First-principles data

derived from the RPA on the spins' coupling (on r2SCAN+U's orbitals) predicts that CoAgF5 (space group C2/c, no. 15) has an energy gain of the best antiparallel spin arrangement over parallel alignment in the random phase approximation of 89 meV per magnetic atom. derived from the RPA on the spins' coupling (on r2SCAN+U's orbitals) gives NiAsO3 (space group P-31m, no. 162) an energy gain of the best antiparallel spin arrangement over parallel alignment in the random phase approximation of 7.8 meV per magnetic atom. derived from the RPA on the spins' coupling (on r2SCAN+U's orbitals) gives MnZnF5 (space group C2/c, no. 15) an energy gain of the best antiparallel spin arrangement over parallel alignment in the random phase approximation of 9.1 meV per magnetic atom. derived from the RPA on the spins' coupling (on r2SCAN+U's orbitals) gives CrGeSbO6 (space group P42nm) (remark: too small to rank the orders) an energy gain of the best antiparallel spin arrangement over parallel alignment in the random phase approximation of 1.7 meV per magnetic atom. derived from the RPA on the spins' coupling (on r2SCAN+U's orbitals) predicts that CdCuF4 (space group I4/mcm, no. 140) (remark: too small to rank the orders) has an energy gain of the best antiparallel spin arrangement over parallel alignment in the random phase approximation of -0.7 meV per magnetic atom. derived from the RPA on the spins' coupling (on r2SCAN+U's orbitals) predicts that Y3VO6 (space group R-3) (remark: too small to rank the orders) has an energy gain of the best antiparallel spin arrangement over parallel alignment in the random phase approximation of 0.2 meV per magnetic atom. the RPA on the spins' coupling gives BiMo2O10 (space group P2_1/m, no. 11) (remark: too small to rank the orders) an energy gain of the best antiparallel spin arrangement over parallel alignment in the random phase approximation of 0.1 meV per magnetic atom. derived from the RPA on the spins' coupling (on r2SCAN+U's orbitals) predicts that TaFeMn2O6 (space group R3, no. 146) has an energy gain of the best antiparallel spin arrangement over parallel alignment in the random phase approximation of 105 meV per magnetic atom. derived from the RPA on the spins' coupling (on r2SCAN+U's orbitals) predicts that V3Pb2O9 (space group Cc, no. 9) (remark: too small to rank the orders) has an energy gain of the best antiparallel spin arrangement over parallel alignment in the random phase approximation of 1 meV per magnetic atom. derived from the RPA on the spins' coupling (on r2SCAN+U's orbitals) predicts that manganese pyroantimonate (Mn2Sb2O7) (space group C2/m, no. 12) (remark: too small to rank the orders) has an energy gain of the best antiparallel spin arrangement over parallel alignment in the random phase approximation of 2.2 meV per magnetic atom. derived from the RPA on the spins' coupling (on r2SCAN+U's orbitals) gives Al2MnTe4 (space group I-42m, no. 121) (remark: too small to rank the orders) an energy gain of the best antiparallel spin arrangement over parallel alignment in the random phase approximation of 2 meV per magnetic atom. derived from the RPA on the spins' coupling (on r2SCAN+U's orbitals) gives pyrophanite (MnTiO3) (space group R-3) an energy gain of the best antiparallel spin arrangement over parallel alignment in the random phase approximation of 29 meV per magnetic atom.